C11b WSi2 with Si substituted on W sites at the (114)[1-10] symmetric tilt grain boundary, lowest-energy configuration, 0.82 nm² per antisite atom | r2SCAN | shortest Si-Si distance from the antisite atom 2.35 Å | shortest Si-W distance from the antisite atom 2.62 Å | Bader charge of the Si antisite atom -0.05 e | Voronoi volume of the Si antisite atom 14.8 Å³
Si substituting for Co at the coincidence interface of Si-terminated CoSi2(111) with Ti(0001), most stable site, one antisite atom per 0.86 nm², matched at 7:12 surface cells, rotated by 10.9°, Ti strained by -2.2% and -2.2% | r2SCAN (remark: an idealized interface, with no sites tried inside the Ti; the partner has distorted; the host has moments that may be an artifact; the interface was relaxed in a higher electronic state) | shortest Si-Si distance from the antisite atom 2.36 Å | shortest Si-Ti distance from the antisite atom 2.50 Å | Bader charge of the Si antisite atom -0.72 e | Hirshfeld magnetic moment of the Si antisite atom 0.01 μB | Voronoi volume of the Si antisite atom 13.1 Å³
Si substituting for Ti at the coincidence interface of C54 TiSi2(001) with Ti-terminated TiN(111), most stable site, one antisite atom per 1.38 nm², matched at 7:19 surface cells, rotated by 4.2°, TiN strained by -3.1% and -3.6%, with a the shortest axis and c the longest | r2SCAN (remark: an idealized interface, with no sites tried inside the TiN; the host has moments that may be an artifact; the interface was relaxed in a higher electronic state) | shortest Si-Si distance from the antisite atom 2.35 Å | shortest Si-Ti distance from the antisite atom 2.68 Å | Bader charge of the Si antisite atom -0.35 e | Hirshfeld magnetic moment of the Si antisite atom 0.00 μB | Voronoi volume of the Si antisite atom 16.6 Å³
Ni-site Si at the (011) twin boundary in NiSi (MnP structure type), lowest-energy configuration, 0.66 nm² per antisite atom | r2SCAN | shortest Si-Si distance from the antisite atom 2.43 Å | shortest Si-Ni distance from the antisite atom 2.49 Å | Bader charge of the Si antisite atom 0.12 e | Voronoi volume of the Si antisite atom 13.3 Å³